Calculated properties

r²SCAN gives CN (space group Pnnm) (at 4 GPa) an atomic volume of 6.1 Å³/atom.
HSE06 predicts that MgTaOs2 (space group P4/mmm) has a lowest optical phonon frequency at Γ (imaginary shown as negative) of 115.6 cm^-1.
PET-OMat-S (machine-learned potential) gives Ba2Nb5O9 (space group P4/mmm) (+2% (001) biaxial strain) an E_strain of 11.86 meV/atom and a half-trace of the in-plane stress tensor (compression negative) of 6.597 GPa.
SOGGA11 predicts that YPo (space group Fm-3m) has an average DOS within approximately ±0.2 eV of the Fermi level of 0.652 states/eV per atom and an average electron speed at the Fermi level of 7.162 10⁵ m/s.
CAM-B3LYP predicts that InAl3Sb3As (space group P3m1) has a theoretical electronic band gap of 2.87 eV.
EAM (force field) gives Ta5Mo (space group P-3m1) an elastic constant C44 of 67.97 GPa, a Voigt-Reuss-Hill Poisson ratio ν_VRH of 0.335, an aggregate compressional wave velocity VP of 4.379 km s⁻¹, a polycrystalline shear wave velocity of 2.181 km s⁻¹ and a Debye temperature ΘD from the average sound velocity of 280.4 K.
r²SCAN gives YRuAu (space group Imma) an enthalpy of formation of -0.47 eV per atom.
HSE06 gives Ba3Sr3SnPb2Ge3 (space group C2) a theoretical electronic band gap of 0.00 eV.
r2SCAN+D3(BJ) gives C28H16S2 (space group P2_1/c) a lowest optical phonon frequency at Γ (imaginary shown as negative) of 14.89 cm^-1.
PBEsol gives NbRu2Cu (space group P4/mmm) (on the lattice of NbRu2Pt) an average DOS within approximately ±0.2 eV of the Fermi level of 1.055 states/eV per atom and an average electron speed at the Fermi level of 3.157 10⁵ m/s.
HSE06 predicts that Zn3Al2S5Se (space group R3) (+3% (0001) biaxial strain) has an atomic volume of 22.5 Å³/atom.
HSE06 predicts that K2ThF6 (space group P-62m) has a theoretical electronic band gap of 9.05 eV.
LDA gives InGa7Te3Se5 (space group P3m1) (remark: doubtful: it includes the strain energy of another functional's geometry) an enthalpy of formation of -0.41 eV per atom.
OFR2 predicts that Ba3Ni2O6 (space group I4/mmm) (remark: doubtful: the average over energy may be far from the value at the Fermi level itself, and can even change the other way) has an average DOS within approximately ±0.4 eV of the Fermi level of 0.550 states/eV per atom.
PBE0 predicts that CsLiWO4 (space group I-4) has a theoretical electronic band gap of 7.02 eV.
r2SCAN+D3(BJ) predicts that C8H8OS2 (space group P-1) (remark: doubtful: the cell may not be fully relaxed) has a theoretical smallest direct gap of 2.203 eV.
PBEsol gives Ti2Co4InAl (space group P4/mmm) an average DOS within approximately ±0.2 eV of the Fermi level of 0.636 states/eV per atom, a spin polarization near the Fermi level of 38.65 % and a maximum spin magnetic moment on a single atom of 0.453 μ_B.
HISS gives HfMnAu6 (space group C2/m) (+3.6% uniaxial deformation along [010]) a magnetization M of 0.58 μB per atom.
r²SCAN predicts that Cr3IrN (space group Pm-3m) (remark: doubtful) has an aggregate compressional wave velocity VP of 5.429 km s⁻¹, a polycrystalline shear wave velocity of 3.050 km s⁻¹ and a Debye temperature ΘD from the average sound velocity of 446.6 K.
HSE06+D3(BJ) predicts that HfPt3Se6Te2 (space group P3m1) has an average DOS within approximately ±0.4 eV of the Fermi level of 0.186 states/eV per atom.
SG4 gives K3AuS2 (space group R32) (remark: without LO-TO splitting) a top zone-centre optical mode of 348 cm^-1.
HSE03 predicts that RuFeCoGa (space group P4_2/mmc) (remark: doubtful: it includes the strain energy of another functional's geometry) has an energy relative to the ordered F-43m structure of -38.22 meV/atom.
HSE06 gives NbB2 (space group P6_3/mmc) (with the lattice vectors of WB2) a bulk modulus K of 379 GPa.
MACE-MPA-0 (machine-learned potential) gives YScAu2Si2 (space group P3m1) (at 12 GPa) an atomic volume of 17.3 Å³/atom.